Calculated properties

We ran DD-RSH-CAM on monoclinic ZnAlAsS [Cm] and found that its calculated band gap is 2.4 eV.
When the (100) surface of Pt2Ni5 [C2/m] (11.9 Å film) is calculated with r²SCAN, the density of states within about 0.2 eV of the Fermi level is 1.011 states/eV per atom, the spin polarisation near the Fermi level is -69.00 % and the largest spin moment on one atom is 1.019 μB.
When the Au_Sc^0 defect (14-fold site) in rhombohedral Sc4AuAg2In [R-3m] (32-atom supercell) is calculated with r²SCAN, the mean outward shift of the defect site's first shell of neighbours is -0.011 Å and the largest shift of a host atom is 0.315 Å.
We ran r²SCAN+D3(BJ)-ATM on the Cu_Ti^0 defect (next to 5 Al, 7 Cu and 4 Ti) in orthorhombic TiCuAl [Amm2] (36-atom supercell) and found that its density of states within about 0.4 eV of the Fermi level is 0.536 states/eV per atom, its spin polarisation near the Fermi level is -4.04 %, its net spin moment of the cell is 12.59 μB and its largest spin moment on one atom is 1.149 μB.